Calculated properties

TiV2Mo6 [C2/m] by r²SCAN => C11 329 GPa, C12 174 GPa, C13 202 GPa, C22 351 GPa, C23 186 GPa, C33 313 GPa
Sn3Pd2Mg3 [#63] by r²SCAN => ħω_p (intraband, unscreened) 4.77 eV, lowest unscreened intraband plasma energy over electric-field directions 3.60 eV, lowest plasmon energy 13.43 eV, −ε′/ε″ (633 nm) 0.27, solar absorptance αs (opaque) 36 %, daylight transmittance of a 10 nm film 23 %
SnPtSe4 [#10] by r²SCAN + spin-orbit coupling => valence-band spin splitting Δv 0.00 meV, α (VB spin splitting) 0.00 eV Å, conduction-band spin splitting 0.00 meV, spin-splitting coefficient αCB 0.00 eV Å
ordered Ba0.5Ca0.5Ga [#63] by r²SCAN => bare plasma frequency ωpl 1.44 eV, vF,rms 3.36 ×10⁵ m/s, interconnect figure of merit ρλ 84.0 ×10⁻¹⁶ Ω m², minimum unscreened plasma frequency 0.96 eV, maximum plasma frequency 1.68 eV, resistivity scaling figure of merit ρλ for the best axis 63.8 ×10⁻¹⁶ Ω m²
LiNa5Br6 [#12] by HSE => calculated bandgap 5.57 eV
CuAgAsO4 [#82] by r²SCAN shifted to the HSE06 gap => absorption threshold for vertical transitions at α = 1 μm⁻¹ 2.96 eV, calculated absorption onset energy minus bandgap 0.17 eV, absorption threshold for vertical transitions at α = 10 μm⁻¹ 2.97 eV, direct contribution to the absorption coefficient at 589 nm 0.00 per μm, ideal solar cell efficiency for a 0.5 μm thick absorber with direct absorption only 4.7 %
PdAg2Rb3Cl9 [#164] by r²SCAN+rVV10 => density of states at the Fermi level 0.17 per eV per atom
NbMgLaSrO6 [#82] by GW (G₀W₀@r²SCAN) => quasiparticle residue at the top of the valence band 0.76, spectral weight of the quasiparticle peak at the CBM 0.80
Pd4Sr2GeAs3 [#115] by r²SCAN => average QTAIM charge of Sr 1.43 e, average QTAIM charge of Pd -0.44 e, average QTAIM charge of Ge 0.09 e, average QTAIM charge of As -0.39 e
Co [#191] by r²SCAN => hyperbolic bandwidth 0.00 eV, absorptive part ε2 of the interband dielectric function averaged from 800 to 2500 nm 38
PaY3K3S8 [#166] by r²SCAN+rVV10 => m(Pa) 0.90 μB
Ti2NbRh [P4/mmm] by r²SCAN => cell volume per atom 15.9 Å³ per atom
NbTl2Cl6 [#139] by HSE => size of the largest magnetic moment inside any niobium atomic sphere 0.62 μB
Sr8Ge3N4 [#9] by r²SCAN+rVV10 => me* at 2° from the (100) plane normal 0.15 m0, me* along b 0.19 m0, electron effective mass in a direction tilted 2 degrees from the c axis 0.21 m0
C8H2O4Cl4 [P21/c] by r²SCAN+rVV10 => energy above the convex hull 144 meV/atom, cohesive energy 5.11 eV atom⁻¹, mass density 2.08 g/cm3
LuO2H2Br [#11] by r²SCAN+rVV10 => electron effective mass at 6° from [101] 0.84 m0, me* along b 0.92 m0, electron effective mass at 13° from [10−1] 2.5 m0
La4ON3 [#65] by r²SCAN => C44 67.5 GPa, C55 75.0 GPa, C66 66.9 GPa
MgMo2O10P2 [#2] by r²SCAN+U => conduction-band effective mass 1.70 m0
Fe8Al4C [Pmm2] by r²SCAN => net magnetization 0.00 μB per atom
Mg3Rh3Sn [R-3m] by r²SCAN => ε″ (interband, 3 eV) 7.6, ε″ (interband, 5 eV) 6.7
GaSe2 [P1] by r²SCAN+rVV10 => valence-band separation Ev1 − Ev2 0.40 eV
C16H21NO2 [#4] by r²SCAN+rVV10 => E_f -0.17 eV atom⁻¹
GaInZnS4 [#82] by r²SCAN => B0 44 GPa
Al2Pd8Hf [#71] by r²SCAN => density of states at the Fermi level 0.33 per eV per atom